We ran BEEF-vdW on rev-vdW-DF2 geometries on an ordered monolayer of the phosphonic acid C8H19O3P (R-PO(OH)2 → RPO3H* + H*, R = octyl, H* on a surface anion) on (-111) face of bare monoclinic ZrO2 (1-molecule cell, 2.25 molecules/nm²) (remark: this kind of calculation missed its lab check; such changes were mostly too negative; protons moved, so the layer isn't quite the equation's product) and found that its change in work function on coating (the step in the vacuum level, with no band bending) is -0.99 eV.
When SiI2(a) → SiI(a) + I(a) on the Si-terminated (112) face of the tetragonal polymorph of MoSi2 is calculated with RPBE//rev-vdW-DF2 (remark: not checked against measurements; a pose with a barely broken bond is lower; the surface itself rearranges), the reaction energy (each species adsorbed separately) is -0.48 eV.
When SiH3(NiPr2) on β-Si3N4(0001) with surface coverages of 6.0 OH/nm² and 6.0 NH/nm² (molecular adsorbate, areal density 0.67 nm⁻²) is calculated with ωB97M-V//r2SCAN+rVV10 (remark: not checked against measurements; the surface is metastable, as it has a lower form), the adsorption energy (negative if bound) is -0.81 eV.
We ran RPBE + dilute-defect thermodynamics on Ni2Al3 (P-3m1) (0.2 at% Al above stoichiometry) (remark: the same calculation in r2SCAN missed its lab check on diffusion in compounds; a lower path may exist) and found that its effective activation energy at 300 °C of diffusion by the Al antisite-vacancy pair, formation plus migration (along c) is 2.61 eV, its effective activation energy at 300 °C of diffusion by the Ni antisite-vacancy pair, formation plus migration (along c) is 6.66 eV, its effective activation energy at 300 °C of diffusion by the divacancy, formation plus migration (along c) is 4.01 eV and its effective activation energy at 300 °C of diffusion by the Ni interstitial, formation plus migration (along c) is 5.42 eV.
We ran r2SCAN+rVV10//rev-vdW-DF2 on the reaction SiHN(CH3)2(a) → SiN(CH3)2(a) + H(a) on RhSi(011) in the MnP structure with Si termination (axes b < a < c) (remark: not checked against measurements) and found that its reaction energy (each species adsorbed separately) is 0.50 eV.
We ran r²SCAN on silicon at the coincidence-lattice interface of copper (111) with the titanium-terminated (111) face of TiN (solute on an Cu site 1.1 Å from the interface, one per 0.66 nm², 4:3 cell match, 30° rotation, TiN strain -2.4% and -2.4%) (remark: not checked against measurements; an idealized interface, with no sites tried inside the TiN) and found that its segregation energy from a substitutional site in bulk Cu (negative if bound) is -0.59 eV.
We ran PBE0-D3(BJ)//ωB97X-D3(BJ) on the gas-phase dissociative ionization e⁻ + ScCl2(OMe) → ScCl2 + OCH3⁺ (rearranged) + 2 e⁻ (remark: not checked against measurements) and found that its thermochemical threshold energy at 0 K is 12.34 eV.
We ran RPBE//r2SCAN+rVV10 on the reaction Ca* + F* + Hhfac(g) → Ca(hfac)* + HF(g) at a top Ca atom (originally bonded to 7 F) on CaF2(111) surface (simulation cell with a 1.52 nm² cross-section parallel to the surface) (remark: not checked against measurements) and found that its reaction energy of the ligand's uptake is 1.08 eV.
We ran DD-RSH-CAM on an interstitial B atom in rhombohedral Bi2Te3 (R-3m) (remark: a lower state may be missing; this method missed its lab check) and found that its highest stable charge is 3 e and its lowest stable charge is 0.00 e.
When Si(100)(2×1)-H (one H atop each dimer atom) with 1.7 Br per nm² substituted for H (simulation cell with a 1.18 nm² cross-section parallel to the surface) is calculated with r2SCAN+rVV10 (remark: this method missed its lab check on level shifts), the highest occupied level of the slab (relative to vacuum) is -5.60 eV and the lowest unoccupied level of the slab (relative to vacuum) is -4.18 eV.
We ran B3LYP-D4/C-PCM on the intermediate in the aqueous cleavage of the Si-Sn bond of SiH2(OH)-SnH3 (a cluster model of SiGeSn) by water (3 further explicit waters, in pure water, direct path with no adduct; at this point: with the bond broken and a new group on the center) and found that its Si-Sn distance (bond to the leaving group) is 4.503 Å.
When a surface Ti atom (bonded to 5 N, and to O of the adsorbate; 0.2 Å above the adsorbate-free surface's top heavy atom) beside the adsorbed product of the step MoO2Cl2 → MoO2Cl* + Cl* on pristine TiN(100) (θ = 0.86 nm⁻²) is calculated with PBEsol ΔSCF on r2SCAN+rVV10 geometries (remark: its lab check passed, but had no case like this; the product may have lower forms), the core-level Ti 2p3/2 binding-energy shift (relative to the substrate's own line) is 0.53 eV.
We ran CCSD(T)//ωB97X-D3(BJ) on gaseous Co(OH) (name: hydroxocobalt) (remark: not checked against measurements) and found that its adiabatic ionization energy is 7.94 eV, its vertical electron affinity is 1.24 eV, its adiabatic electron affinity is 1.27 eV and its anion vertical detachment energy is 1.39 eV.
When the O vacancy in zircon (ZrSiO4) (-1 charge state, S = 1/2, symmetry close to Cs) is calculated with DD-PBE0 on HSE06 geometries, the net spin on all the O atoms is 0.22 electrons, the net spin on all the Si atoms is 0.04 electrons and the net spin on all the Zr atoms is 0.74 electrons.
When ilmenite-type CaGeO3 (stress-free, space group R-3) is calculated with HSE06 on r2SCAN+rVV10 geometries (remark: not checked against measurements; the ilmenite-type cell's phonons weren't tested), the theoretical band gap is 5.88 eV.
When an O atom (bonded to 2 In and 2 Zn at 1.92 to 2.24 Å) in non-crystalline In–Ga–Zn oxide with [In]:[Ga]:[Zn] = 1:1:2 (non-defective cell, melt-quench realization 2) is calculated with r2SCAN with semicore states (remark: such values missed their lab check; a learned potential made the glass), the quadrupole coupling C_Q of ¹⁷O is -1.57 MHz.
When hP12-WB2 (P63/mmc) is calculated with optB88-vdW//rev-vdW-DF2 (remark: not checked against measurements), the energy of formation is -0.30 eV/atom.
We ran scalar-relativistic r2SCAN on the Rb + Y system (two neutral atoms in free space) (lowest electronic state found, relative to the separated-atom limit) (remark: not checked against measurements) and found that its interaction energy (0.3 Å apart) is 9113.2 eV, its interaction energy (0.35 Å apart) is 6090.5 eV, its interaction energy (0.4 Å apart) is 4246.4 eV, its interaction energy (0.45 Å apart) is 3097.4 eV, its interaction energy (0.5 Å apart) is 2259.9 eV and its interaction energy (0.6 Å apart) is 1217.5 eV.
We ran r2SCAN+rVV10 on Mg-substituted polar orthorhombic ZrO2 with Mg on 3.12% of cation sites and 1.56% of the O sites vacant to compensate it ((001) film with ε_xx = ε_yy = -2% in the film plane, one Zr31MgO63 SQS supercell, homogeneous reversal via space group Pbcm, O atoms traversing the cation planes) and found that its mean travel of the anions relative to the cations is 0.690 Å and its effective charge of an anion over its travel is -1.94 e.
When the gas-phase reaction AlMe2(NEt2) → AlHMe2 + EtN=CHMe is calculated with transition-state theory on ωB97M-V//PBE0-D3(BJ) (remark: not checked against measurements; the saddle lies below the separated products), the log10 of the high-pressure rate constant in s⁻¹ (200 °C) is -3.0, the log10 of the high-pressure rate constant in s⁻¹ (300 °C) is -0.1 and the log10 of the high-pressure rate constant in s⁻¹ (400 °C) is 1.9.
We ran scalar-relativistic LDA on the Ti + Zn system (two neutral atoms in free space) (lowest electronic state found, relative to the separated-atom limit) (remark: not checked against measurements) and found that its interaction energy (1.8 Å apart) is 2.175 eV, its interaction energy (2 Å apart) is 0.323 eV, its interaction energy (2.2 Å apart) is -0.510 eV and its interaction energy (2.4 Å apart) is -0.822 eV.
When a Zn atom (bonded to 4 O; 3.75 Å from the defect) at an O vacancy holding two H (charge +2; as one H on metal and a hydroxyl; the missing O was bonded to 2 Ga and 1 Zn; nearest metals Ga at 1.7 Å, Ga at 2.1 Å, Zn at 2.2 Å, Zn at 3.3 Å and Zn at 3.5 Å) in amorphous ternary oxide containing gallium and zinc in a mole ratio of 1 to 1 is calculated with LAK on r2SCAN geometries (remark: such values missed their lab check; a learned potential made the glass), the quadrupole coupling C_Q of ⁶⁷Zn is 30.7 MHz.
We ran PBEsol + Landauer transport on the asymmetric 33.6° grain boundary (-2 -13 5)/(-3 -3 2) (Σ33) in CsCl-type OsAl (remark: the same calculation in r2SCAN missed its lab check on pure metals' clean boundaries; a form of nearly equal energy has another resistance) and found that its specific resistance is 1.15 fΩ m², its mean electron reflection probability (incident from the (-2 -13 5) grain) is 60.1 %, its mean electron reflection probability (incident from the (-3 -3 2) grain) is 62.1 % and its Landauer conductance per area is 0.5300 ×10¹⁵ S/m².
We ran LAK on r2SCAN geometries on an In atom (bonded to 6 O; 2.89 Å from the defect) at interstitial H (charge -1; as a hydroxyl; nearest metals Zn at 2.5 Å, Ga at 2.9 Å, In at 2.9 Å, Ga at 2.9 Å and In at 3.0 Å) in non-crystalline In–Ga–Zn oxide with [In]:[Ga]:[Zn] = 3:1:2 (remark: such values missed their lab check, which had only other elements; a learned potential made the glass; it may ionize in a larger cell; metals trap two of the electrons, and in HSE06 such forms are almost never as stable as charge +1) and found that its quadrupole coupling C_Q of ¹¹⁵In is -115 MHz.